Calculated properties

LiHoC₂N₄ [C2/m] was studied in r²SCAN+rVV10, where its volume equals 12.3 Å^3/atom.
Within r²SCAN+D4, NH4PBr4 [P-1] is found to have a volume of 22.6 Å^3/atom.
nickel vanadium sulfide (NiVS₂) [P2/c] was studied in DFT (r2SCAN), where its formation energy from the elements equals -0.88 eV per atom.
Within hybrid DFT (HSE06), Lu2Hf5O13 [C2] is found to have a formation energy from the elements of -3.61 eV per atom.
Ra₂SrO₆ [C2/m] was studied in hybrid DFT (HSE06), where its theoretical bandgap equals 4.04 eV.
Ni₄Co₉Ca₂K₄Sb [I4/mcm] was studied in DFT (r2SCAN), where its mass per unit volume equals 4.53 g/cm3, its energy above the lowest-energy combination of other phases equals 211 meV per atom, its E_coh per atom equals 3.53 eV per atom and its total density of states (TDOS) at EF equals 0.75 per eV per atom.
Within DFT (r2SCAN), BeSiO3 [P4122] is found to have a volume of 11.7 Å^3/atom.
Within hybrid DFT (HSE06), cesium gold chloride (Cs₂AuCl₄) [Cmmm] is found to have a formation energy from the elements of -1.38 eV per atom.
Ti7Al [P-6m2] was studied in DFT (r2SCAN), where its magnetic moment equals 0.00 Bohr magnetons per atom.
LiAlTe2 [R3m] was studied in hybrid DFT (HSE06), where its theoretical smallest valence-to-conduction band separation at the same k-point equals 1.10 eV.
K₃YF₆ (potassium hexafluoroyttrate) [P2₁/c] was studied in hybrid DFT (HSE06), where its theoretical bandgap equals 8.85 eV.
Within r²SCAN+rVV10, FeCuOF₃ [P2₁] is found to have a mass per unit volume of 4.84 g/cm3 and an E_coh per atom of 4.42 eV per atom.